Relaxed structures from a DFT study of these cases:
- a Si vacancy with added H near the interface of pseudomorphic Si0.75Ge0.25 on Si(001)
- a Si vacancy near the interface of pseudomorphic Si0.75Ge0.25 on Si(001)

They can include metastable forms and reference structures, such as a clean host or a free molecule. Learned potentials proposed many of the starting structures, and made any amorphous part.

A periodic cell (Ge30HSi209, charge -3), relaxed in r2SCAN:
240
Lattice="12.174 0 0 0 12.174 0 0 0 32.9198" pbc="T T T"
Si 7.923 0.596 0.685
Si 11.575 1.85 0.69
Si 3.046 3.029 0.709
Si 6.688 4.284 0.688
Ge 10.351 5.472 0.713
Si 1.835 6.68 0.708
Si 5.476 7.921 0.706
Ge 9.128 9.132 0.712
Ge 0.634 10.306 0.689
Si 4.276 11.562 0.715
Ge 0.018 0.022 2.09
Si 3.664 1.212 2.081
Ge 7.316 2.441 2.083
Si 10.976 3.63 2.105
Si 2.411 4.846 2.061
Si 6.11 6.104 2.057
Si 9.754 7.306 2.122
Si 1.233 8.476 2.109
Si 4.861 9.735 2.088
Si 8.477 10.976 2.089
Ge 4.251 5.496 3.441
Si 7.913 6.711 3.441
Si 1.868 0.61 3.47
Si 5.473 1.798 3.463
Si 9.168 3.03 3.478
Si 0.606 4.276 3.462
Si 11.582 7.894 3.48
Si 3.041 9.136 3.469
Si 6.675 10.353 3.464
Ge 10.309 11.569 3.501
Si 6.088 0.004 4.844
Si 3.61 7.319 4.845
Si 7.297 8.518 4.795
Si 10.973 9.71 4.833
Si 2.466 10.974 4.83
Si 9.721 1.246 4.897
Ge 1.21 2.435 4.872
Ge 4.87 3.626 4.882
Ge 8.532 4.878 4.858
Si 0.003 6.077 4.861
Si 7.886 0.644 6.229
Si 1.819 6.687 6.231
Ge 5.478 7.888 6.21
Ge 9.134 9.085 6.211
Ge 0.617 10.373 6.23
Si 4.26 11.619 6.209
Si 11.533 1.832 6.276
Si 3.028 3.053 6.291
Si 6.705 4.257 6.271
Si 10.379 5.47 6.261
Si 3.651 1.23 7.627
Si 7.299 2.442 7.629
Si 10.954 3.655 7.647
Si 2.423 4.882 7.63
Si 6.077 6.059 7.632
Si 9.716 7.254 7.631
Si 1.203 8.503 7.59
Ge 4.876 9.788 7.607
Ge 8.534 10.982 7.625
Si 12.168 0.034 7.652
Si 1.826 0.64 9
Si 5.47 1.862 8.99
Si 9.12 3.039 9.006
Si 0.607 4.275 9.011
Si 4.255 5.455 8.993
Si 7.897 6.658 8.988
Ge 11.55 7.923 9.014
Ge 2.996 9.152 9.009
Si 6.703 10.359 9.009
Si 10.369 11.586 9.037
Ge 6.104 0.029 10.383
Si 9.724 1.225 10.384
Si 1.246 2.464 10.373
Si 4.858 3.658 10.389
Si 8.476 4.85 10.367
Si 0.016 6.084 10.399
Ge 3.645 7.275 10.418
Ge 7.302 8.511 10.392
Si 10.943 9.771 10.423
Si 2.366 10.996 10.384
Ge 10.307 5.519 11.75
Si 7.935 0.632 11.794
Ge 11.584 1.816 11.764
Si 3.039 3.077 11.773
Si 6.674 4.268 11.766
Si 1.797 6.687 11.809
Si 5.481 7.884 11.807
Si 9.127 9.171 11.793
Si 0.597 10.354 11.784
Ge 4.206 11.59 11.774
Si 7.297 2.453 13.132
Si 1.224 8.537 13.143
Si 3.603 1.261 13.153
Ge 10.95 3.679 13.202
Si 2.433 4.881 13.17
Si 6.066 6.07 13.171
Si 9.684 7.348 13.157
Ge 4.854 9.721 13.194
Si 8.521 10.985 13.17
Si 0.003 12.15 13.178
Si 1.826 0.598 14.524
Si 9.072 3.062 14.532
Si 7.88 6.711 14.528
Ge 11.539 7.958 14.531
Si 10.349 11.567 14.54
Ge 5.456 1.846 14.551
Si 0.637 4.292 14.559
Si 4.233 5.511 14.559
Si 3.001 9.12 14.576
Si 6.708 10.374 14.551
Ge 9.718 1.236 15.933
Ge 1.217 2.436 15.935
Si 4.835 3.701 15.943
Si 8.47 4.872 15.882
Si 7.276 8.536 15.898
Si 10.956 9.789 15.949
Si 2.418 10.97 15.908
Si 6.079 12.162 15.942
Ge 0.012 6.106 15.977
Si 3.583 7.312 15.964
Si 7.887 0.588 17.324
Si 11.556 1.854 17.346
Si 3.036 3.102 17.337
Si 6.673 4.276 17.287
Si 10.276 5.432 17.252
Si 5.449 7.932 17.275
Si 9.101 9.14 17.252
Si 0.633 10.36 17.305
Si 4.242 11.57 17.285
Si 1.774 6.837 17.433
Si 9.611 7.252 18.547
Si 7.298 2.442 18.65
Si 6.042 6.095 18.648
Si 12.172 0.005 18.654
Si 3.647 1.239 18.651
Si 10.945 3.689 18.684
Si 2.369 4.933 18.69
Si 4.856 9.748 18.661
Si 8.552 10.94 18.673
Si 1.008 8.625 18.845
H 10.815 7.566 19.36
Si 1.819 0.646 20.015
Si 5.478 1.83 20.014
Si 9.136 3.006 20.021
Si 4.225 5.5 20.02
Si 7.872 6.668 20.005
Si 3 9.159 19.982
Si 6.71 10.332 20.006
Si 10.43 11.406 20.04
Si 0.529 4.433 20.085
Si 11.224 9.393 21.163
Si 9.773 1.135 21.34
Si 1.188 2.513 21.342
Si 4.866 3.665 21.366
Si 8.546 4.852 21.374
Si 12.07 6.367 21.374
Si 3.627 7.34 21.371
Si 7.343 8.512 21.372
Si 2.459 10.981 21.373
Si 6.11 12.168 21.363
Si 9.284 9.078 22.61
Si 7.947 0.58 22.715
Si 11.573 1.811 22.711
Si 3.032 3.055 22.718
Si 6.71 4.252 22.721
Si 10.389 5.461 22.731
Si 1.796 6.691 22.722
Si 5.489 7.91 22.712
Si 0.621 10.299 22.681
Si 4.284 11.573 22.725
Si 8.586 10.889 24.015
Si 0.015 12.138 24.047
Si 3.659 1.224 24.073
Si 7.322 2.414 24.074
Si 10.952 3.626 24.081
Si 2.443 4.88 24.083
Si 6.096 6.082 24.081
Si 9.744 7.284 24.075
Si 1.251 8.521 24.09
Si 4.891 9.735 24.079
Si 1.831 0.594 25.421
Si 5.491 1.82 25.434
Si 9.138 3.021 25.449
Si 0.615 4.248 25.431
Si 4.274 5.465 25.444
Si 7.924 6.69 25.443
Si 11.579 7.902 25.429
Si 3.067 9.127 25.449
Si 6.745 10.325 25.406
Si 10.366 11.546 25.419
Si 9.75 1.191 26.798
Si 1.228 2.423 26.791
Si 4.89 3.642 26.804
Si 8.529 4.854 26.8
Si 0.01 6.077 26.796
Si 3.671 7.296 26.802
Si 7.318 8.512 26.801
Si 10.971 9.726 26.793
Si 2.452 10.954 26.798
Si 6.113 12.153 26.776
Si 7.923 0.592 28.158
Si 11.578 1.816 28.156
Si 3.058 3.034 28.157
Si 6.71 4.247 28.169
Si 10.358 5.464 28.157
Si 1.839 6.688 28.156
Si 5.493 7.903 28.163
Si 9.145 9.124 28.161
Si 0.623 10.341 28.155
Si 4.284 11.557 28.152
Si 3.672 1.211 29.52
Si 7.316 2.418 29.526
Si 10.966 3.641 29.526
Si 2.449 4.863 29.516
Si 6.093 6.074 29.525
Si 9.745 7.291 29.518
Si 1.231 8.515 29.519
Si 4.882 9.728 29.518
Si 8.529 10.947 29.528
Si 0.017 12.166 29.519
Si 1.843 0.601 30.882
Si 5.488 1.822 30.896
Si 9.138 3.031 30.889
Si 0.626 4.256 30.882
Si 4.266 5.472 30.892
Si 7.915 6.69 30.881
Si 11.574 7.9 30.871
Si 3.061 9.12 30.884
Si 6.7 10.342 30.887
Si 10.361 11.567 30.88
Si 1.232 2.43 32.247
Si 8.504 4.859 32.234
Si 0.028 6.088 32.24
Si 7.283 8.508 32.24
Si 10.96 9.728 32.214
Si 2.481 10.954 32.238
Si 9.754 1.211 32.256
Si 4.867 3.648 32.261
Si 3.656 7.297 32.264
Si 6.095 12.165 32.256

A periodic cell (Ge30HSi209, charge -3), relaxed in r2SCAN:
240
Lattice="12.174 0 0 0 12.174 0 0 0 32.9198" pbc="T T T"
Si 7.919 0.599 0.687
Si 11.567 1.856 0.693
Si 3.041 3.034 0.71
Si 6.683 4.288 0.689
Ge 10.347 5.477 0.714
Si 1.834 6.686 0.707
Si 5.474 7.927 0.705
Ge 9.125 9.136 0.712
Ge 0.632 10.309 0.688
Si 4.273 11.566 0.715
Ge 0.014 0.025 2.09
Si 3.66 1.215 2.081
Ge 7.311 2.443 2.082
Si 10.969 3.634 2.107
Si 2.407 4.85 2.063
Si 6.106 6.109 2.054
Si 9.75 7.31 2.122
Si 1.231 8.479 2.11
Si 4.857 9.738 2.088
Si 8.473 10.977 2.089
Ge 4.249 5.496 3.441
Si 7.909 6.709 3.44
Si 1.865 0.609 3.47
Si 5.469 1.797 3.462
Si 9.163 3.03 3.478
Si 0.603 4.276 3.462
Si 11.58 7.893 3.479
Si 3.04 9.135 3.47
Si 6.671 10.351 3.464
Ge 10.306 11.567 3.501
Si 6.085 0.001 4.843
Si 3.608 7.316 4.846
Si 7.292 8.513 4.797
Si 10.972 9.706 4.833
Si 2.464 10.971 4.829
Si 9.717 1.242 4.896
Ge 1.207 2.432 4.87
Ge 4.867 3.623 4.882
Ge 8.528 4.876 4.859
Si 0 6.074 4.861
Si 7.885 0.635 6.229
Si 1.818 6.679 6.23
Ge 5.476 7.88 6.214
Ge 9.133 9.075 6.209
Ge 0.618 10.364 6.23
Si 4.258 11.612 6.207
Si 11.531 1.824 6.273
Si 3.027 3.046 6.289
Si 6.704 4.249 6.272
Si 10.377 5.463 6.26
Si 12.166 0.025 7.648
Si 3.651 1.221 7.625
Si 7.299 2.432 7.627
Si 10.954 3.646 7.645
Si 2.423 4.873 7.63
Si 6.074 6.046 7.635
Si 9.713 7.244 7.631
Si 1.204 8.492 7.592
Ge 4.875 9.78 7.608
Ge 8.533 10.969 7.621
Si 1.826 0.625 8.994
Si 5.471 1.847 8.988
Si 9.122 3.024 9.003
Si 0.608 4.262 9.01
Si 4.254 5.436 8.999
Si 7.895 6.644 8.989
Ge 11.549 7.909 9.012
Ge 3 9.137 9.012
Si 6.704 10.347 9.009
Si 10.37 11.568 9.031
Ge 6.107 0.018 10.386
Si 9.723 1.203 10.376
Si 1.248 2.447 10.365
Si 4.86 3.634 10.395
Si 8.479 4.834 10.365
Si 0.015 6.069 10.396
Ge 3.651 7.259 10.422
Ge 7.3 8.498 10.395
Si 10.945 9.754 10.421
Si 2.365 10.982 10.38
Ge 11.586 1.786 11.749
Ge 10.309 5.501 11.75
Si 7.941 0.619 11.795
Si 3.04 3.039 11.773
Si 6.682 4.247 11.766
Si 1.8 6.664 11.805
Si 5.484 7.867 11.817
Si 9.129 9.152 11.791
Si 0.601 10.331 11.781
Ge 4.205 11.571 11.771
Si 7.313 2.44 13.138
Si 1.227 8.511 13.142
Si 3.595 1.221 13.171
Ge 10.946 3.642 13.181
Si 2.443 4.849 13.154
Si 6.087 6.049 13.174
Si 9.687 7.331 13.157
Ge 4.851 9.71 13.199
Si 8.519 10.965 13.161
Si 0.004 12.127 13.172
Ge 5.467 1.819 14.54
Si 9.084 3.066 14.549
Si 0.644 4.234 14.518
Si 4.252 5.47 14.541
Si 7.893 6.697 14.546
Ge 11.544 7.932 14.532
Si 6.711 10.352 14.55
Si 10.347 11.551 14.521
Si 1.815 0.535 14.553
Si 2.999 9.092 14.584
Ge 9.715 1.213 15.921
Ge 1.226 2.4 15.926
Si 4.875 3.676 15.934
Si 8.53 4.887 15.924
Ge 0.022 6.037 15.922
Si 3.633 7.275 15.936
Si 7.286 8.53 15.908
Si 10.922 9.77 15.93
Si 6.065 12.135 15.937
Si 2.371 10.895 15.967
Si 7.869 0.584 17.31
Si 11.556 1.818 17.332
Si 3.08 3.037 17.304
Si 6.708 4.285 17.287
Si 10.331 5.505 17.311
Si 1.829 6.692 17.338
Si 5.467 7.91 17.28
Si 9.116 9.089 17.271
Si 4.225 11.521 17.288
Si 0.558 10.228 17.364
Si 3.653 1.193 18.647
Si 7.309 2.445 18.645
Si 10.026 7.424 18.649
Si 8.489 10.917 18.639
Si 10.983 3.678 18.662
Si 2.462 4.853 18.657
Si 6.165 6.123 18.664
Si 4.775 9.694 18.671
Si 12.16 12.132 18.651
Si 0.897 8.289 18.787
Si 8.08 6.775 19.938
Si 1.818 0.588 20.009
Si 5.482 1.826 20.003
Si 9.14 3.08 20.005
Si 0.632 4.307 20.041
Si 4.304 5.495 19.999
Si 2.884 9.039 19.975
Si 6.649 10.326 20.001
Si 10.306 11.589 20.005
H 11.219 8.643 20.658
Si 0.076 6.298 21.17
Si 1.229 2.439 21.344
Si 8.579 4.939 21.34
Si 7.329 8.52 21.349
Si 2.424 10.915 21.343
Si 9.733 1.249 21.359
Si 4.896 3.665 21.359
Si 3.648 7.296 21.372
Si 6.085 12.169 21.36
Si 10.897 9.851 21.463
Si 10.471 5.562 22.616
Si 7.911 0.622 22.72
Si 11.576 1.849 22.716
Si 3.057 3.052 22.713
Si 6.741 4.293 22.695
Si 1.814 6.654 22.701
Si 5.493 7.912 22.7
Si 4.251 11.553 22.705
Si 9.094 9.167 22.772
Si 0.614 10.371 22.751
Si 10.972 3.714 24.032
Si 0.01 0.029 24.095
Si 3.658 1.219 24.066
Si 7.32 2.46 24.068
Si 2.459 4.876 24.088
Si 6.101 6.094 24.073
Si 9.766 7.305 24.053
Si 1.228 8.503 24.063
Si 4.881 9.736 24.069
Si 8.504 10.989 24.115
Si 1.838 0.629 25.449
Si 5.489 1.836 25.425
Si 9.162 3.063 25.413
Si 0.62 4.269 25.429
Si 4.284 5.476 25.442
Si 7.939 6.698 25.423
Si 11.575 7.923 25.432
Si 3.048 9.131 25.427
Si 6.684 10.359 25.457
Si 10.355 11.584 25.451
Si 6.084 0.015 26.806
Si 9.751 1.241 26.802
Si 1.223 2.453 26.805
Si 4.887 3.653 26.803
Si 8.533 4.87 26.791
Si 0.01 6.094 26.794
Si 3.664 7.307 26.791
Si 7.319 8.52 26.792
Si 10.965 9.745 26.798
Si 2.445 10.961 26.793
Si 7.919 0.619 28.159
Si 11.576 1.838 28.169
Si 3.055 3.055 28.162
Si 6.711 4.258 28.163
Si 10.357 5.479 28.155
Si 1.837 6.704 28.155
Si 5.49 7.913 28.153
Si 9.139 9.137 28.16
Si 0.619 10.356 28.157
Si 4.261 11.575 28.167
Si 0.011 0.006 29.523
Si 3.653 1.228 29.529
Si 7.309 2.435 29.532
Si 10.962 3.661 29.533
Si 2.445 4.881 29.523
Si 6.088 6.085 29.517
Si 9.742 7.303 29.516
Si 1.228 8.529 29.52
Si 4.881 9.739 29.514
Si 8.525 10.965 29.52
Si 1.832 0.614 30.893
Si 5.48 1.83 30.896
Si 9.134 3.044 30.892
Si 0.623 4.27 30.888
Si 4.266 5.484 30.893
Si 7.91 6.699 30.877
Si 11.571 7.911 30.871
Si 3.06 9.13 30.882
Si 6.698 10.354 30.882
Si 10.356 11.576 30.879
Si 8.498 4.869 32.236
Si 0.024 6.1 32.242
Si 7.28 8.517 32.238
Si 10.956 9.736 32.214
Si 2.478 10.962 32.237
Si 9.748 1.219 32.257
Si 1.222 2.441 32.252
Si 4.861 3.654 32.261
Si 3.655 7.307 32.262
Si 6.09 12.172 32.256

A periodic cell (Ge30HSi209, charge -2, net moment 1 μB), relaxed in r2SCAN:
240
Lattice="12.174 0 0 0 12.174 0 0 0 32.9198" pbc="T T T"
Si 7.916 0.597 0.688
Si 11.566 1.852 0.693
Si 3.039 3.031 0.709
Si 6.68 4.285 0.689
Ge 10.344 5.474 0.714
Si 1.83 6.683 0.708
Si 5.47 7.923 0.707
Ge 9.121 9.133 0.714
Ge 0.629 10.307 0.691
Si 4.27 11.564 0.715
Ge 0.013 0.024 2.09
Si 3.659 1.215 2.082
Ge 7.31 2.442 2.084
Si 10.969 3.632 2.107
Si 2.407 4.849 2.062
Si 6.105 6.107 2.057
Si 9.749 7.308 2.122
Si 1.23 8.478 2.11
Si 4.857 9.737 2.09
Si 8.473 10.977 2.09
Ge 4.248 5.499 3.441
Si 7.909 6.712 3.441
Si 1.864 0.612 3.47
Si 5.468 1.8 3.464
Si 9.162 3.032 3.479
Si 0.602 4.278 3.462
Si 11.579 7.896 3.48
Si 3.038 9.138 3.47
Si 6.67 10.355 3.465
Ge 10.306 11.57 3.501
Si 6.086 0.006 4.844
Si 3.61 7.322 4.846
Si 7.294 8.519 4.796
Si 10.972 9.712 4.834
Si 2.464 10.977 4.83
Si 9.718 1.247 4.897
Ge 1.208 2.438 4.873
Ge 4.867 3.629 4.881
Ge 8.53 4.881 4.858
Si 0.002 6.08 4.86
Si 7.885 0.645 6.229
Si 1.819 6.689 6.23
Ge 5.477 7.89 6.212
Ge 9.133 9.086 6.21
Ge 0.618 10.373 6.23
Si 4.259 11.621 6.208
Si 11.531 1.833 6.276
Si 3.027 3.055 6.29
Si 6.703 4.258 6.269
Si 10.378 5.471 6.258
Si 12.169 0.035 7.65
Si 3.653 1.232 7.626
Si 7.3 2.445 7.627
Si 10.954 3.658 7.646
Si 2.425 4.885 7.63
Si 6.077 6.059 7.632
Si 9.718 7.255 7.628
Si 1.207 8.504 7.591
Ge 4.879 9.792 7.608
Ge 8.535 10.982 7.623
Si 1.828 0.64 8.997
Si 5.472 1.863 8.989
Si 9.12 3.041 9.005
Si 0.609 4.277 9.008
Si 4.257 5.455 8.995
Si 7.899 6.659 8.985
Ge 11.551 7.924 9.011
Ge 3.003 9.152 9.009
Si 6.707 10.364 9.012
Si 10.372 11.585 9.033
Ge 6.112 0.037 10.388
Si 9.726 1.224 10.377
Si 1.248 2.465 10.367
Si 4.862 3.657 10.39
Si 8.48 4.854 10.366
Si 0.02 6.085 10.394
Ge 3.655 7.277 10.419
Ge 7.308 8.512 10.389
Si 10.948 9.771 10.42
Si 2.372 10.997 10.381
Ge 10.314 5.522 11.748
Si 7.945 0.644 11.799
Ge 11.585 1.813 11.754
Si 3.04 3.071 11.768
Si 6.681 4.271 11.767
Si 1.803 6.686 11.802
Si 5.493 7.884 11.81
Si 9.132 9.171 11.79
Si 0.603 10.353 11.779
Ge 4.212 11.59 11.773
Si 7.32 2.471 13.142
Si 1.231 8.535 13.138
Si 3.606 1.257 13.154
Ge 10.951 3.673 13.19
Si 2.441 4.879 13.161
Si 6.089 6.074 13.178
Si 9.693 7.35 13.156
Ge 4.867 9.723 13.194
Si 8.52 10.985 13.159
Si 0.005 12.15 13.168
Si 1.823 0.588 14.524
Ge 5.47 1.845 14.534
Si 0.64 4.279 14.535
Si 4.25 5.498 14.546
Si 7.903 6.716 14.547
Ge 11.548 7.959 14.529
Si 10.346 11.571 14.52
Si 9.089 3.101 14.558
Si 3.01 9.114 14.57
Si 6.722 10.369 14.556
Ge 9.713 1.237 15.913
Ge 1.225 2.435 15.921
Si 4.871 3.698 15.93
Si 8.535 4.921 15.944
Si 3.629 7.305 15.943
Si 7.308 8.542 15.915
Si 10.929 9.793 15.93
Si 2.414 10.954 15.911
Si 6.074 12.163 15.928
Ge 0.012 6.085 15.951
Si 7.872 0.608 17.304
Si 11.549 1.856 17.317
Si 3.071 3.073 17.305
Si 6.702 4.297 17.285
Si 5.477 7.927 17.275
Si 9.129 9.126 17.294
Si 0.593 10.359 17.288
Si 4.24 11.558 17.277
Si 10.327 5.558 17.358
Si 1.813 6.76 17.362
Si 12.156 0.013 18.643
Si 3.653 1.221 18.643
Si 7.298 2.455 18.642
Si 8.507 10.958 18.64
Si 10.946 3.688 18.658
Si 2.44 4.894 18.662
Si 6.12 6.118 18.657
Si 9.897 7.443 18.736
Si 1.052 8.547 18.71
Si 4.834 9.732 18.651
Si 1.828 0.585 19.999
Si 5.481 1.826 20.005
Si 9.128 3.049 20.012
Si 0.628 4.22 20.014
Si 4.282 5.487 20.008
Si 7.992 6.743 19.973
Si 2.971 9.11 19.978
Si 6.683 10.337 19.999
Si 10.343 11.543 20.004
H 11.836 7.115 20.596
Si 10.988 9.63 21.193
Si 8.528 4.892 21.349
Si 9.739 1.208 21.351
Si 1.228 2.399 21.366
Si 4.875 3.652 21.365
Si 3.644 7.308 21.356
Si 7.315 8.518 21.36
Si 2.433 10.933 21.361
Si 6.088 12.167 21.36
Si 0.045 5.968 21.454
Si 7.921 0.591 22.717
Si 11.566 1.8 22.72
Si 3.051 3.031 22.724
Si 6.709 4.261 22.714
Si 5.481 7.911 22.709
Si 9.19 9.123 22.653
Si 0.563 10.302 22.651
Si 4.259 11.555 22.715
Si 10.344 5.438 22.752
Si 1.859 6.668 22.756
Si 3.656 1.203 24.081
Si 7.312 2.424 24.073
Si 10.955 3.616 24.1
Si 2.456 4.846 24.105
Si 6.089 6.084 24.076
Si 9.748 7.305 24.061
Si 1.212 8.519 24.062
Si 4.875 9.732 24.077
Si 8.543 10.924 24.055
Si 0.003 12.129 24.052
Si 1.821 0.591 25.428
Si 5.486 1.815 25.436
Si 0.613 4.245 25.448
Si 7.924 6.693 25.429
Si 11.57 7.901 25.433
Si 3.04 9.127 25.428
Si 6.711 10.335 25.427
Si 10.354 11.548 25.43
Si 9.129 3.018 25.454
Si 4.279 5.463 25.453
Si 9.743 1.193 26.807
Si 1.221 2.417 26.802
Si 4.882 3.636 26.807
Si 8.524 4.86 26.796
Si 0.002 6.077 26.801
Si 3.652 7.3 26.793
Si 7.31 8.512 26.796
Si 10.961 9.727 26.798
Si 2.439 10.949 26.797
Si 6.095 12.159 26.794
Si 7.913 0.593 28.165
Si 11.569 1.816 28.166
Si 3.05 3.033 28.161
Si 6.703 4.249 28.167
Si 10.348 5.466 28.16
Si 1.83 6.69 28.159
Si 5.481 7.905 28.153
Si 9.134 9.122 28.162
Si 0.613 10.34 28.159
Si 4.264 11.559 28.159
Si 3.657 1.211 29.527
Si 7.307 2.421 29.529
Si 10.958 3.644 29.53
Si 2.44 4.864 29.52
Si 6.081 6.078 29.521
Si 9.736 7.292 29.52
Si 1.223 8.517 29.523
Si 4.875 9.729 29.516
Si 8.523 10.947 29.529
Si 0.008 12.165 29.525
Si 1.832 0.603 30.89
Si 5.479 1.822 30.897
Si 9.129 3.033 30.891
Si 0.618 4.259 30.886
Si 4.258 5.474 30.893
Si 7.904 6.692 30.88
Si 11.566 7.902 30.874
Si 3.055 9.121 30.884
Si 6.693 10.342 30.886
Si 10.354 11.567 30.884
Si 8.496 4.862 32.235
Si 0.02 6.091 32.242
Si 7.276 8.509 32.241
Si 10.955 9.729 32.219
Si 2.475 10.955 32.239
Si 9.746 1.212 32.259
Si 1.221 2.433 32.251
Si 4.859 3.648 32.26
Si 3.651 7.3 32.263
Si 6.088 12.166 32.257
